{"formula": "Ni3Al", "sg": "Pm-3m", "case": "randomly placed Ni atoms on Al sites, 2.9 per 100 lattice sites, or 12% of the Al sites, begun with parallel moments", "xc": "r²SCAN on PBEsol geometries", "remark": "any ferromagnetism of this host is weak, and may not be real; this functional tends to overestimate metals' moments", "mean size of an atom's magnetic moment [μB]": 0.31, "largest size of an atom's magnetic moment [μB]": 0.88}